a-InGaZnO4, O atom (bonded to 2 In and 2 Zn; 3.44 Å from the defect) at interstitial H (charge +1; as a hydroxyl; nearest metals Zn at 2.4 Å, In at 2.7 Å, In at 2.9 Å, Zn at 2.9 Å and In at 2.9 Å) / r2SCAN (remark: such values missed their lab check; a learned potential made the glass; includes a lasting rearrangement of the glass) / C_Q (e²qQ/h) of ¹⁷O -2.53 MHz / EFG asymmetry parameter η 0.26